Within HSE06 ΔSCF on r2SCAN+rVV10 geometries, a surface Al atom (bonded to 3 O, and to S of the adsorbate; 0.5 Å above the adsorbate-free surface's top heavy atom) beside intact adsorbed COS on bare α-Al₂O₃ (0001) substrate (coverage 0.73 per nm²) (remark: its lab check passed, but had no case like this; its calibration, in a metal, may not carry over) is found to have a core-level Al 2p3/2 binding energy (from the vacuum level of the adsorbate-free surface, calibrated to one measured line) of 79.12 eV. A surface Al atom (bonded to 3 N, and to Co of the adsorbate; 0.1 Å above the adsorbate-free surface's top heavy atom) beside reacted dicobalt hexacarbonyl tert-butylacetylene (rearranged) on clean AlN(10-10) slab (coverage 0.59 per nm²) was studied in HSE06 ΔSCF on r2SCAN+rVV10 geometries (remark: its lab check passed, but had no case like this; its calibration, in a metal, may not carry over; other products may be lower), where its core-level Al 2p3/2 binding energy (from the vacuum level of the adsorbate-free surface, calibrated to one measured line) equals 78.53 eV.